Computed values

Crystal	Space group	Case	Theory	Near-Fermi-level density of states (DOS, window half-width ≈ 0.4 eV) [states/eV per atom]	Spin polarisation in the vicinity of the Fermi level [%]	Maximum local spin moment [μB]
Ir12Co2Ni	I4/m	+1.6% biaxial strain in the (001) plane, other dimensions held	r²SCAN	0.974	-10.59	2.051